At the r2SCAN meta-GGA level, Mn₄Ta₃V (space group P4/mmm, tetragonal) shows an unscreened intraband plasma energy of 4.13 eV, a lowest principal unscreened plasma frequency of 2.81 eV, a lowest plasmon energy ħω_pl of 21.14 eV, an opaque-surface solar absorptance α_sol of 43 %, a daylight transmittance of a 10 nm film of 15 % and a hyperbolic bandwidth of 0.00 eV. According to r2SCAN meta-GGA, Ca₃Ga₂Si₄ (space group C2/m, monoclinic) has an unscreened intraband plasma energy of 4.32 eV, a lowest principal unscreened plasma frequency of 2.75 eV, a lowest plasmon energy ħω_pl of 13.99 eV, an opaque-surface solar absorptance α_sol of 49 %, a daylight transmittance of a 10 nm film of 52 % and a hyperbolic bandwidth of 0.00 eV. According to r2SCAN meta-GGA, Ti2SiAs3 (space group P-4m2) has an arsenic 4p band centre (filled states only, Fermi level at zero) of -3.63 eV. According to r²SCAN+U, ZnMnF6 (space group P-31c) has a V/N of 11.4 Å³/atom.